DFT results

We ran GGA-PBE on Au2InSn2Sb in P-4m2 (remark: doubtful) and found that its density of states within about 0.2 eV of the Fermi energy is 0.491 states/eV per atom.
When LiLaSnP2 in Pmmm (lattice parameters set to LiLaPbP2 values) is calculated with GGA-PBE, the density of states within about 0.2 eV of the Fermi energy is 0.308 states/eV per atom.
We ran r²SCAN on MoPtNiAl3 in Amm2 (+2.4% uniaxial strain parallel to [100]) and found that its density of states within about 0.2 eV of the Fermi energy is 0.463 states/eV per atom, its strain-induced change in total energy is 3.094 meV/atom and its σ (uniaxial, tension positive) is 3.418 GPa.
We ran GGA-PBEsol on Ti2HfMoSi4 in Pmm2 (at 4 GPa) (remark: doubtful) and found that its density of states within about 0.2 eV of the Fermi energy is 0.609 states/eV per atom.
We ran GGA-PBEsol on Ni6Si2Ge in P-6 (lattice parameters set to Pd6Si2Ge values) and found that its density of states within about 0.2 eV of the Fermi energy is 0.379 states/eV per atom.
When CoAuAs4 in C2/m is calculated with LDA, the density of states within about 0.2 eV of the Fermi energy is 0.554 states/eV per atom.
We ran GGA-PBEsol on CaMn2As2 in P-3m1 (remark: doubtful) and found that its density of states within about 0.2 eV of the Fermi energy is 0.295 states/eV per atom.
When Ti2NiAl5 in P2 (external pressure of 4 GPa) is calculated with GGA-PBEsol, the density of states within about 0.2 eV of the Fermi energy is 0.594 states/eV per atom.